Simulation summary

Task: estimate the r2SCAN+D4 result for a (110) slab of Sr₅N₂Se₂ (C2/m) (9.2 Å thin film).
Answer: ionization energy 3.58 eV

Task: estimate the r2SCAN meta-GGA result for a (100) slab of ScNbPt₂Sn₂ (Pmn2₁) (4.4 Å thin film).
Answer: ionization energy 4.29 eV